DFT results

According to vdW-DF, Ba3FeNb2O9 (space group P-3m1) has a density of states within about 0.4 eV of the Fermi level of 0.185 states/eV per atom, a spin polarisation near the Fermi level of -98.92 % and a largest spin moment on one atom of 3.689 μB.
At the HSE06+D3(BJ) level, trigonal TiMo3S6Te2 (space group P3m1, trigonal) ((0001)-plane biaxial strain: -1.5%) shows a density of states within about 0.4 eV of the Fermi level of 0.096 states/eV per atom, an energy relative to the unstrained cell of 7.077 meV/atom and a mean in-plane stress, positive in tension of -4.218 GPa.
At the PBEsol level, cubic ordered Zr0.5Ti0.5F3 (space group Fm-3m, cubic) (remark: not the ground state) shows a density of states within about 0.4 eV of the Fermi level of 0.441 states/eV per atom, a spin polarisation near the Fermi level of 87.88 % and a largest spin moment on one atom of 1.186 μB.
At the HSE06 level, Ba2SrMg (space group Cmmm) shows a density of states within about 0.4 eV of the Fermi level of 1.041 states/eV per atom.
At the HSE06 level, tetragonal intermetallic ScPt2Pd (space group P4/mmm, tetragonal) shows a density of states within about 0.4 eV of the Fermi level of 0.556 states/eV per atom.
According to rev-vdW-DF2, orthorhombic lanthanum lutetium silver oxide LaLuAg2O2 (space group Imma, orthorhombic) has a density of states within about 0.4 eV of the Fermi level of 0.258 states/eV per atom.
According to LDA, Ti2NiPd5 (space group I4/mmm) has a density of states within about 0.4 eV of the Fermi level of 0.914 states/eV per atom.
According to r²SCAN+SOC, tetragonal Y8Si5C (space group I-4, tetragonal) ((001)-plane biaxial strain: +1.2%) has a density of states within about 0.4 eV of the Fermi level of 0.343 states/eV per atom, an energy relative to the unstrained cell of 3.689 meV/atom and a mean in-plane stress, positive in tension of 2.037 GPa.